| crystal | symmetry | case | theory | remark | result |
|---|---|---|---|---|---|
| diamond cubic Si | Fd-3m | vacancy of Si next to interstitial O, charge -1, spin 1/2, about C2v symmetry, nucleus: Si with 4 Si at 2.35 to 2.36 Å, 3.94 Å from the atom with the most spin, mean of 4 alike | DD-PBE0 on HSE06 geometries | - | net spin on the atom (in its Voronoi cell) 0.018 electrons |
| β-Si$_3$N$_4$ | P6$_3$/m | C-vacancy pair (C$_{\mathrm{Si}}$–Vac$_{\mathrm{N}}$), charge 0, spin 1/2, on the N site with 3 Si at a mean 1.73 Å, about Cs symmetry, nucleus: Si with 4 N at 1.73 to 1.74 Å, 5.17 Å from the atom with the most spin, mean of 2 alike | PBEsol on HSE06 geometries | - | net spin on the atom (in its Voronoi cell) 0.002 electrons |
| 4H-SiC | - | vacancy-vacancy pair (Vac$_{\mathrm{C}}$–Vac$_{\mathrm{Si}}$), 4H polytype, charge -1, spin 1/2, on the quasi-cubic site of C and the quasi-cubic site of Si, about Cs symmetry, nucleus: Si with 4 C at 1.84 to 1.90 Å, 1.84 Å from the atom with the most spin | DD-PBE0 on HSE06 geometries | - | net spin on the atom (in its Voronoi cell) 0.011 electrons |
| monoclinic HfO$_2$ | P2$_1$/c | vacancy-vacancy pair (Vac$_{\mathrm{Hf}}$–Vac$_{\mathrm{O}}$), charge -1, spin 1/2, on the O site with 3 Hf at a mean 2.08 Å, about C1 symmetry, nucleus: Hf with 7 O at 2.05 to 2.23 Å, 2.19 Å from the atom with the most spin | HSE06 | this charge is never the stable one | net spin on the atom (in its Voronoi cell) -0.011 electrons; net s spin on the atom (in its PAW sphere) -0.001 electrons; net p spin on the atom (in its PAW sphere) -0.001 electrons; net d spin on the atom (in its PAW sphere) -0.011 electrons |
| zinc-blende Si$_{0.5}$Ge$_{0.5}$ | F-43m | N dopant on a Si site, an ordered alloy, charge 0, spin 1/2, about Td symmetry, nucleus: Ge with 4 Si at 2.40 to 2.41 Å, 8.05 Å from the atom with the most spin, mean of 12 alike | PBEsol on HSE06 geometries | - | net spin on the atom (in its Voronoi cell) 0.004 electrons |
| alpha-quartz SiO2 | P3221 | As on Si's site next to interstitial O, charge 0, spin 1/2, about C1 symmetry, nucleus: Si with 4 O at 1.61 Å, 3.25 Å from the atom with the most spin | HSE06 | - | net spin on the atom (in its Voronoi cell) 0.000 electrons |
| ZnO | - | Co dopant on a Zn site, charge 0, spin 3/2, about C3v symmetry, nucleus: Co with 4 O at 1.97 to 1.99 Å, part of the defect and with the most spin | DD-PBE0 on HSE06 geometries | - | net spin on the atom (in its Voronoi cell) 2.719 electrons |